{"compound": "thermal Ru ALD (precursor: Ru(acac)2(CO)2, reactant: Si2H6, substrate: Ru(0001))", "system": "doses: 10 Pa for 2 s then 100 Pa for 10 s, with 5 s purges, acac: acetylacetonate", "method": "a mean-field microkinetic model on rev-vdW-DF2 (worse than guessing on published processes)", "remark": "this model missed its lab check; the model has no sink for the precursor's carbon, so any that stays limits growth; no growth of Ru, with solid Ru2Si3 favoured; that may be false, as this functional puts deposition too far uphill", "net Ru growth per cycle (100 °C) [atoms/nm²]": 0.00}